* an O vacancy with added F near the interface of amorphous HfO2 on amorphous InGaZnO4, 0.0 Å into the amorphous HfO2 from interface 1: HSE06 (remark: one site in one model; includes a wider rearrangement of the stack; a lower structure may be missing; not checked against measurements) binding energy (positive if bound) relative to interstitial F 5.5 Å into the amorphous HfO$_2$, Fermi level at the VBM of amorphous InGaZnO$_4$ -2.84 eV, energy to release F to an interstitial site 5.5 Å into amorphous HfO$_2$, Fermi level at mid-gap of amorphous InGaZnO$_4$ -0.22 eV, E$_{bind}$ (> 0 if bound) relative to interstitial F 5.5 Å into amorphous HfO$_2$, E$_F$ at CBM (a-InGaZnO$_4$) 0.87 eV